{"compound": "Ba2H3I", "space_group": "#164", "method": "r²SCAN", "volume per atom [A^3/atom]": 24}